| Compound | Space group | System | Method | Remark | Surface energy [J/m²] |
|---|---|---|---|---|---|
| Zn₂PtO₄ | Imma, No. 74 | (101)-oriented surface | r2SCAN | may be polar | 1.46 |